First-principles data

| compound | symmetry | theory | fall of the electrons' velocity between the field of its maximum and twice that field [%] | maximum drift velocity of electrons [10⁷ cm/s] | field at which electrons reach 90% of their maximum velocity [kV/cm] | electron mobility along the field by Monte Carlo [cm²/(V s)] | mean energy of electrons at 100 kV/cm [eV] | mean velocity of electrons over their first 50 nm at 100 kV/cm [10⁷ cm/s] |
|---|---|---|---|---|---|---|---|---|
| Al2 As1 Sb1 | P-4m2, tetragonal | ensemble Monte Carlo (on r2SCAN's valleys corrected by HSE06) | 13 | 1.56 | 14 | 2100 | 0.536 | 2.48 |
| As1 Ge1 P1 Zn1 | I212121, orthorhombic | ensemble Monte Carlo (on r2SCAN's valleys corrected by HSE06) | 8 | 0.69 | 39 | 410 | 0.188 | 0.82 |